DFT results

HfV3O8 (P2/m, No. 10) was studied in LAK (remark: doubtful: it includes the strain energy of another functional's geometry), where its formation energy equals -2.95 eV atom⁻¹.
ordered W0.5Mo0.5Co3 (P-6m2, No. 187) was studied in PET-OMat-S (machine-learned potential), where its formation energy equals -0.08 eV atom⁻¹.
Within PBE+U, Ca3MgCrO6 (C2/c, No. 15) is found to have a formation energy of -2.95 eV atom⁻¹.
Within DFT-PBE, IrPd3GeSi3 (Pm, No. 6) (remark: doubtful: it includes the strain energy of another functional's geometry) is found to have a formation energy of -0.51 eV atom⁻¹.
K4HgP2 (R-3m, No. 166) was studied in DFT-PBEsol, where its formation energy equals -0.37 eV atom⁻¹.
Sc5In2N7 (R-3m, No. 166) was studied in DFT-PBE, where its formation energy equals -1.25 eV atom⁻¹.
Within WC, SrCaRu2O6 (I-42m, No. 121) (remark: doubtful: it includes the strain energy of another functional's geometry) is found to have a formation energy of -1.87 eV atom⁻¹.
Ag3Cu9Sn4 (Pm, No. 6) was studied in PBE+D3(BJ) (remark: doubtful: it includes the strain energy of another functional's geometry), where its formation energy equals 0.02 eV atom⁻¹.